Simulation summary

crystal; case; method; remark; relative energy of the parent bulk polymorph, referenced to bulk monoclinic P21/c [meV per cation]
freestanding (010)-oriented HfO₂ thin film 2 cation layers thick, cut from the ferroelectric orthorhombic Pca2_1 phase; polar axis c, in-plane lattice relaxed, with areas as cut, bare; HSE06 on r²SCAN+rVV10 geometries; not checked against measurements; 72.4
a free-standing (110) film of 6 cation layers cut from tetragonal (P42/nmc) Hf0.5Zr0.5O2; indexed on a 3.6 × 3.6 × 5.2 Å cell, Hf and Zr in alternate planes, with 1 HF taken up on each face per 26 Å² cell; r²SCAN on r²SCAN+rVV10 geometries; not checked against measurements; 114.1